We ran r2SCAN meta-GGA on ScIr₂Al₂ (P4/mbm, #127) and found that its magnetisation is 0.044 T and its spin polarisation at Fermi level is 16 %.
When C₂₅H₂₄AgN₈O₃P (P1, #1) is calculated with r2SCAN meta-GGA, the r2SCAN gap without the coupling is 3.60 eV.
We ran r2SCAN meta-GGA on Ca₄AgBi (C2/c, #15) and found that its field gradient Vzz (Ag) is -4.16 ×10²¹ V/m², its field gradient's asymmetry (Ag) is 0.85, its field gradient Vzz (Bi) is 14.6 ×10²¹ V/m², its field gradient's asymmetry (Bi) is 0.39, its quadrupole coupling size (Bi) is 149 MHz and its highest NQR line (Bi) is 24.5 MHz.
We ran r2SCAN+U on Tl3CdNi2F9 (P-3m1) and found that its electron effective mass is 0.71 electron masses.
We ran r2SCAN meta-GGA on Mg3Pt12Ge (P4/mmm) and found that its interband ε2 (3 eV) is 16 and its interband ε2 (5 eV) is 6.2.
When LaYSc2 (Amm2) is calculated with r2SCAN meta-GGA, the mean Bader basin volume (La) is 34.8 Å³, the mean Bader basin volume (Y) is 26.6 Å³ and the mean Bader basin volume (Sc) is 29.3 Å³.
When Tl2TbHoSe4 (P2/m) is calculated with r2SCAN+rVV10, the electron mass (along b) is 0.61 m_e, the electron mass (at 3° from a) is 0.64 m_e and the electron mass (at 3° from the normal to the ab plane) is 3.1 m_e.
When NaMg₂InSe₄ (I4̄2m, #121) is calculated with r2SCAN+rVV10 shifted to the HSE06 gap, the refractive index at 589 nm (across c) is 2.28 and the refractive index at 589 nm (along c) is 2.30.